crystal	space group	method	remark	result
Ni9ZrSc2	R-3m	r²SCAN + spin-orbit coupling	-	MAE per unit volume 0.055 MJ/m³; magnetocrystalline energy 0.0059 meV per magnetic atom
IrMn2Ti3	P4/mmm	DFT-r2SCAN	-	magnon bandwidth W 422 meV
Pd7Ni	Fm-3m	DFT-r2SCAN	-	energy above the convex hull 16 meV per atom; cohesive energy of the solid 4.16 eV/atom; N(E_F) 1.14 per eV per atom; unenhanced Sommerfeld coefficient γ 21.60 mJ/(mol K²); mass density 11.44 g cm⁻³
BiAl2P	I-42d	r²SCAN and r²SCAN+rVV10	signs depend on the cell's orientation	ionic part of the EO coefficient r41 -0.44 pm/V; ionic part of the EO coefficient r63 -0.69 pm/V